DFT results

Crystal; Space group; Case; Functional; Result
L12 ScIr3; Pm-3m; -; r2SCAN; "density 17.16 g/cm³; energy above competing phases 6 meV/atom; cohesive energy 7.01 eV/atom; states at Fermi level 1.07 per eV per atom"
Cd2CoMnSi2O10; P-1; element: O; r2SCAN; energy of a vacancy of O in a face 0.43 eV